amorphous SiO2 with 4.1 OH per nm², reaction O-[C8H11O2Si]* + MoO2Cl2 → O-MoOCl2(O[C8H11O2Si])* at a full inhibitor layer of trimethoxy(phenyl)silane (bound by SiPh(OMe)3 + H* → SiC8H11O2* + CH4O; 2.1 per nm²), 1.45 nm² cell, gas at 10 Pa
functional: transition-state theory on r²SCAN+rVV10
remark: not checked against measurements; one patch of a glass that a learned potential made; the slab has a lower form; with estimated vibrations
log10 of the prefactor of the reaction from the adsorbed state in s⁻¹ (400 °C): 13.2
log10 of the rate constant of the reaction from the adsorbed state in s⁻¹ (400 °C): 2.5

bare W(110), reaction Hf(NMe2)4 → C8H23HfN4* + H* (by C-H scission; Hf(NMe2)4 = tetrakis(dimethylamido)hafnium) at a full inhibitor layer of butylphosphonic acid (bound by BuPO3H2 → PC4H10O3* + ½ H2; 5.4 per nm²), less one molecule per cell,, 1.48 nm² cell, gas at 10 Pa
functional: transition-state theory on r²SCAN+rVV10
remark: not checked against measurements; from a constrained structure, not a true saddle; the reference layer relaxed to a lower form; with estimated vibrations
log10 of the prefactor of the reaction from the adsorbed state in s⁻¹ (250 °C): 8.5
log10 of the rate constant of the reaction from the adsorbed state in s⁻¹ (250 °C): -28.8

bare Ru(0001) surface, reaction Ru(EtCp)(NC4H4) → Ru(EtCp)* + NC4H4* (Ru(EtCp)(NC4H4) = (ethylcyclopentadienyl)(pyrrolyl)ruthenium) at a full inhibitor layer of butanethiol (bound by BuSH → C4H9S* + ½ H2; 5.7 per nm²), less one molecule per cell,, 10 Pa gas pressure, 1.57 nm² cell
functional: transition-state theory on r²SCAN+rVV10
remark: not checked against measurements; an unconfirmed saddle; the inhibitors move aside, over an unknown barrier; the top may be a constrained point on the way into the layer; with estimated vibrations
log10 of the prefactor of the reaction from the adsorbed state in s⁻¹ (250 °C): 12.9
log10 of the rate constant of the reaction from the adsorbed state in s⁻¹ (250 °C): -12.3

amorphous Si3N4 with 4.3 NH2 and 4.3 NH per 100 Å² of surface, reaction Mo(CO)6 → Mo(CO)5* + CO at a full inhibitor layer of butanoic acid (bound by nPrCOOH + NH2* → C4H7O2* + NH3; 4.3 per nm²), less one molecule per cell,, 10 Pa gas pressure, 1.16 nm² cell
functional: transition-state theory on r²SCAN+rVV10
remark: not checked against measurements; an unconfirmed saddle; its edge-sharing tetrahedra may be unusually reactive; one patch of a glass that a learned potential made; the slab has a lower form; with estimated vibrations
log10 of the prefactor of the reaction from the adsorbed state in s⁻¹ (250 °C): 12.2
log10 of the rate constant of the reaction from the adsorbed state in s⁻¹ (250 °C): -4.1

amorphous HfO2 with 6.7 OH/nm², reaction O-H* + Ru(tmm)(CO)3 → O-Ru(CO)3(tmm·H)* (Ru(tmm)(CO)3 = tricarbonyl(trimethylenemethane)ruthenium) at a full inhibitor layer of butanethiol (bound by BuSH + OH* → C4H9S* + H2O; 3.3 per nm²), 10 Pa gas pressure, 1.19 nm² cell
functional: transition-state theory on r²SCAN+rVV10
remark: not checked against measurements; from a constrained structure, not a true saddle; one patch of a glass that a learned potential made; the true top may be higher; with estimated vibrations
log10 of the prefactor of the reaction from the adsorbed state in s⁻¹ (250 °C): 11.9
log10 of the rate constant of the reaction from the adsorbed state in s⁻¹ (250 °C): -11.8

amorphous Al2O3 with 7.2 OH/nm², reaction O-H* + Mo(PhEt)2 → O-Mo(PhEt)(PhEt·H)* (Mo(PhEt)2 = bis(ethylbenzene)molybdenum) at a full inhibitor layer of ethanol (bound by EtOH + OH* → C2H5O* + H2O; 5.4 per nm²), 10 Pa gas pressure, 1.11 nm² cell
functional: transition-state theory on r²SCAN+rVV10
remark: not checked against measurements; a spectator ligand has slipped on or left its metal; crowded by its periodic images; from a constrained structure, not a true saddle; one patch of a glass that a learned potential made; the slab has a lower form; with estimated vibrations
log10 of the prefactor of the reaction from the adsorbed state in s⁻¹ (250 °C): 12.2
log10 of the rate constant of the reaction from the adsorbed state in s⁻¹ (250 °C): -19.2